[r2SCAN+rVV10] Ga2TeS2 [I41md]: density = 4.34 g/cc, ΔE vs. competing phases = -18 meV/atom, cohesive energy = 3.63 eV/atom
[r2SCAN+rVV10] W2MnB2 [P4/mbm]: magnetization M = 0.00 μB/atom
[r2SCAN, by a search for non-collinear orders] Cu3Gd3Sb4 [#220]: net moment μ_net with unconstrained spin directions = 0.00 μB per formula unit
[G0W0@r2SCAN] Cs3InO3 [#14]: minimum over k of E_c(k) − E_v(k) in r2SCAN-based G0W0 = 4.26 eV, minimum direct gap minus fundamental gap from G0W0 on top of r2SCAN = 0.00 eV
[r2SCAN+U+rVV10] CuGd3O6 [#2]: E_f = -3.03 eV/atom
[r²SCAN] zinc-blende InSb [#216]: density = 5.58 g/cc, ΔE vs. competing phases = -233 meV/atom, cohesive energy = 2.72 eV/atom, DOS at the Fermi level = 0.00 per eV per atom; vs observed: density 5.775 g/cm³ (cubic, 300 K), cohesive energy 523 kJ/mol (298 K, enthalpy of atomization at 25 C)
[HSE06] CaO12Sr3Ti4 [#6]: calculated SOC-corrected band gap = 3.65 eV
[r²SCAN] Eu3InO [#221]: average volume per atom = 25.6 Å3/atom
[r2SCAN+rVV10] Cu2S3SiTeZn [#8]: magnetization M = 0.00 μB/atom
[r2SCAN+rVV10] Cu2HgSnTe2S2 [C2]: magnetization M = 0.00 μB/atom
[AMSET (on r2SCAN's bands)] β-F3Y: μ_n in the cell = 2.2 cm2/V·s, hole mobility (μ_h) of the cell's absorber = 0.5 cm2/V·s
[r²SCAN] thortveitite (Sc2Si2O7) [C2/m], no spin: density = 3.39 g/cc, cohesive energy = 6.83 eV/atom; vs observed: Sc2Si2O7 (thortveitite, C2/m): density 3.3 g/cm³
[r2SCAN+rVV10] AsSeS [C2/m]: magnetization M = 0.00 μB/atom
[the RPA on the spins' coupling (on r2SCAN+U's orbitals)] YMn3Al4O12 [Im-3]: RPA energy difference ΔE = E(AFM) − E(FM) = -12 meV per magnetic atom
[r2SCAN+rVV10] LiBiCl4 [Cmmm]: E_f = -1.49 eV/atom
[HSE06] cubic Ag3O4P: calculated band gap E_g = 1.77 eV
[r²SCAN] LaO4Sr [#8]: G-modulus = 27 GPa, E = 71 GPa
[r²SCAN] CaMgSi [Pnma], (100) surface: surface energy = 0.91 J/m2
[G0W0@r2SCAN] C18H5BO2NSClF10 [#2]: calculated E_g,dir − E_g (G0W0, no excitonic effects) = 0.00 eV
[r²SCAN] BiInS2 [#63], (101)-oriented surface: surface energy = 0.20 J/m2
[r2SCAN+rVV10] Pb2Pt3Se2 [#166], no spin: density = 12.46 g/cc, cohesive energy = 4.61 eV/atom, DOS at the Fermi level = 0.265 per eV per atom
[r2SCAN+rVV10] ordered Mg0.25Zn0.75Te [#121]: magnetization M = 0.00 μB/atom
[r²SCAN] Mn2Ga3 [P-3m1], (10-12) surface: surface energy = 1.25 J/m2
[r²SCAN] MnNi3Ga [C2/c]: bulk modulus = 174 GPa